Calculated properties

formula	case	functional	remark	mean length of the bonds involved in the stretch [angstrom]	longitudinal interatomic force constant (Cartesian IFC) of the bond [eV/Å²]	weight of the assigned motion in the band [%]
α-cristobalite SiO$_2$(101) with a single-silanol density of 4.9 nm⁻²	band of the Si-O stretch of OH bonded to Si (mixed with the motion of the slab's own bonds; 3 modes per cell) at the reacting site after the step Y-O-H* + HfCl4 → Y-O-HfCl3* + HCl (earlier: YCp3 binds at O-H and loses Cp as CpH, then H2O replaces the grafted group's Cp with OH, releasing CpH (twice)), 1.6 nm² surface cell	r2SCAN+rVV10	one OH had gained or lost an atom beforehand, which the equation doesn't show; the product may have lower forms	1.632	26.1	61